Simulation summary

Ru2FeNb (space group #225)
functional: r2SCAN meta-GGA
unscreened plasma energy of free electrons: 4.05 eV
lowest plasmon: 10.17 eV
sunlight absorbed by an opaque piece: 41 %
daylight through a 10 nm film: 15 %
mean interband ε2 from 800 to 2500 nm: 37

RhF5 (rhodium(V) fluoride) (space group #15)
functional: r2SCAN+rVV10
formation energy: -1.51 eV/atom

Eu2(C4O4)2(C2O4)·4H2O (space group #14)
functional: r2SCAN+rVV10
formation energy: -1.22 eV/atom

B1 terbium monoantimonide
functional: r2SCAN+rVV10
interband ε2 (3 eV): 11
interband ε2 (5 eV): 12

PdKCl3 (space group #12)
functional: r2SCAN+rVV10
energy above hull: 76 meV/atom
cohesive energy: 3.16 eV/atom
density: 2.91 g/cm³

Cs3MgMn2Cl9 (space group R3m)
functional: r2SCAN+U+rVV10
field gradient Vzz (Mg): -0.031 ×10²¹ V/m²
field gradient's asymmetry (Mg): 0.03
quadrupole coupling size (Mg): 0.149 MHz
highest NQR line (Mg): 0.045 MHz

BaGe2P2 (space group P42mc)
functional: r2SCAN shifted to the HSE06 gap
calculated onset above band gap: 0.59 eV
onset of direct absorption at 10 per μm: 2.09 eV
direct absorption at 589 nm: 10 per μm
efficiency of an ideal solar cell 0.5 μm thick by direct absorption: 16.4 %

PrWN3 (space group R3c)
functional: r2SCAN meta-GGA
remark: 4f levels left out
energy above hull: 0.0 meV/atom
density: 9.50 g/cm³
formation energy with spin-orbit coupling: -1.115 eV/atom